Computed values

r2SCAN with independent particles and HSE06's gap, at long wavelengths run on K2CdSe2O6 (R-3m, #166) finished: IPA birefringence Δn(0) in the static limit = 0.143, n(0) (IPA) = 1.77
r2SCAN+rVV10 with independent particles and HSE06's gap, at long wavelengths run on CdCl2 (cadmium chloride) (R-3m, #166) finished: IPA birefringence Δn(0) in the static limit = 0.040, n(0) (IPA) = 1.85 [measured: refractive index 1.85 (at 589 nm, middle principal value)]
r2SCAN+rVV10 with independent particles and HSE06's gap, at long wavelengths run on SiClF2 (P21/c) finished: IPA birefringence Δn(0) in the static limit = 0.073, n(0) (IPA) = 1.63
r2SCAN+rVV10 with independent particles and HSE06's gap, at long wavelengths run on Sn2Hg3Rb2F12 (C2/m, #12) finished: IPA birefringence Δn(0) in the static limit = 0.386, n(0) (IPA) = 1.80
r2SCAN+rVV10 with independent particles and HSE06's gap, at long wavelengths run on GeTe (germanium telluride) (Cmc21, #36) finished: IPA birefringence Δn(0) in the static limit = 1.999, n(0) (IPA) = 6.57 [measured: GeTe (R3m): refractive index 6]
r2SCAN+rVV10 with independent particles and HSE06's gap, at long wavelengths run on cubic perovskite cesium tin chloride finished: IPA birefringence Δn(0) in the static limit = 0.000, n(0) (IPA) = 2.25
r2SCAN with independent particles and HSE06's gap, at long wavelengths run on CaZnOSe (P63mc) finished: IPA birefringence Δn(0) in the static limit = 0.120, n(0) (IPA) = 2.19
r2SCAN+rVV10 with independent particles and HSE06's gap, at long wavelengths run on Li2Ge3ON4 (Cm, #8) finished: IPA birefringence Δn(0) in the static limit = 0.029, n(0) (IPA) = 2.07
r2SCAN+rVV10 with independent particles and HSE06's gap, at long wavelengths run on Hg4SiS6 (Cc, #9) finished: IPA birefringence Δn(0) in the static limit = 0.055, n(0) (IPA) = 2.72
r2SCAN with independent particles and G0W0's gap, at long wavelengths run on TiGaO3I (R-3, #148) finished: IPA birefringence Δn(0) in the static limit = 0.121, n(0) (IPA) = 1.83
r2SCAN with independent particles and G0W0's gap, at long wavelengths run on corundum-type indium oxide (R-3c, #167) finished: IPA birefringence Δn(0) in the static limit = 0.044, n(0) (IPA) = 1.99 [measured: In2O3 (Ia-3): refractive index 2.1]
r2SCAN+rVV10 with independent particles and HSE06's gap, at long wavelengths run on Ca3PN (Pnma, #62) finished: IPA birefringence Δn(0) in the static limit = 0.024, n(0) (IPA) = 2.52
r2SCAN with independent particles and r2SCAN's gap, at long wavelengths run on MgGeAs2 (magnesium germanium arsenide) (I-42d, #122) finished: IPA birefringence Δn(0) in the static limit = 0.080, n(0) (IPA) = 3.25
r2SCAN+rVV10 with independent particles and HSE06's gap, at long wavelengths run on ZnCuRbI6 (P2, #3) finished: IPA birefringence Δn(0) in the static limit = 1.548, n(0) (IPA) = 2.55
r2SCAN+rVV10 with independent particles and HSE06's gap, at long wavelengths run on LaBa4SbTe4 (I4/mmm, #139) finished: IPA birefringence Δn(0) in the static limit = 0.183, n(0) (IPA) = 2.75
r2SCAN+rVV10 with independent particles and HSE06's gap, at long wavelengths run on WSi2P4 (R3m, #160) finished: IPA birefringence Δn(0) in the static limit = 0.641, n(0) (IPA) = 3.69
r2SCAN+rVV10 with independent particles and G0W0's gap, at long wavelengths run on Sn2MgBr4Cl2 (C2/m, #12) finished: IPA birefringence Δn(0) in the static limit = 0.117, n(0) (IPA) = 2.02
r2SCAN with independent particles and HSE06's gap, at long wavelengths run on Zr2SnO5 (P21/c) finished: IPA birefringence Δn(0) in the static limit = 0.061, n(0) (IPA) = 2.18
r2SCAN with independent particles and HSE06's gap, at long wavelengths run on Ba3Ge2O4Te3 (R3m, #160) finished: IPA birefringence Δn(0) in the static limit = 0.246, n(0) (IPA) = 2.14
r2SCAN with independent particles and HSE06's gap, at long wavelengths run on Hg8Sb3O4F15 (P-1, #2) finished: IPA birefringence Δn(0) in the static limit = 0.277, n(0) (IPA) = 1.88
r2SCAN with independent particles and HSE06's gap, at long wavelengths run on TiSb2O5 (Pbcn, #60) finished: IPA birefringence Δn(0) in the static limit = 0.027, n(0) (IPA) = 2.41